When the reaction C5H13O3Si* + H2 → C5H14O3Si + H* at a full inhibitor layer of trimethoxy(propyl)silane (bound by Si(nPr)(OMe)3 + H* → SiC5H13O2* + CH4O; 1.8 per nm²) on O-covered TiN(111) (1 ML O in the sites the next N layer would occupy), 1/3 of the O carrying H (1.62 nm² supercell) is calculated with r2SCAN+rVV10 (remark: this method missed its lab check on layers' densities and losses), the activation barrier (from the adsorbed state) is 2.51 eV, the transition-state energy (relative to the separated reactants) is 2.39 eV, the reaction energy (from the separated reactants to the adsorbed products) is 1.31 eV, the reaction energy (from the separated reactants to the separated products) is 2.56 eV and the desorption energy of the gaseous product is 1.25 eV.

When the reaction O-H* + Si3H8 → O-SiH(SiH3)2* + H2 on amorphous HfO2 surface with an OH density of 6.7 nm⁻² (1.19 nm² supercell) is calculated with r2SCAN+rVV10 (remark: this method missed its lab check on barriers; one patch of a glass that a learned potential made), the activation barrier (from the adsorbed state) is 1.02 eV and the transition-state energy (relative to the separated reactants) is 0.25 eV.